Computed values

DFT (r2SCAN) gives MnRh2O5H (space group P6_3/mmc, No. 194) a volume of 9.8 A^3/atom.
DFT (r2SCAN) predicts that spinel Y2MgS4 (space group Fd-3m) has a volume of 24.7 A^3/atom.
r²SCAN+U gives NiIr2O5 (nickel iridium oxide) (space group C2/c, No. 15) a volume of 10.7 A^3/atom.
DFT (r2SCAN) predicts that the Ti-Cr-Sn compound Ti2CrSn4 (space group P4/mmm, No. 123) has a volume of 21.7 A^3/atom.
DFT (r2SCAN) gives the Ti-Ta-Cr compound TiTaCr (space group Cmcm, No. 63) a volume of 15.7 A^3/atom.
r²SCAN+rVV10 gives CrMnAsF (space group P2_1/m, No. 11) a volume of 14.0 A^3/atom.
r²SCAN+U gives Zn2CoO4 (space group I-42d) a volume of 12.2 A^3/atom.
r²SCAN+U gives V4SiO9 (space group Pc, No. 7) a volume of 11.7 A^3/atom.
DFT (r2SCAN) gives Ti3Nb2Sb (titanium niobium antimonide) (space group P321, No. 150) a volume of 17.8 A^3/atom.
DFT (r2SCAN) predicts that WReC2 (tungsten rhenium carbide) (space group P-6m2, No. 187) has a volume of 10.2 A^3/atom.
r²SCAN+U+rVV10 predicts that Mn2VO(PO4)2 (space group I4cm, No. 108) has a volume of 13.5 A^3/atom.
DFT (PBEsol) predicts that L21 Co2FeAl has a volume of 11.1 A^3/atom.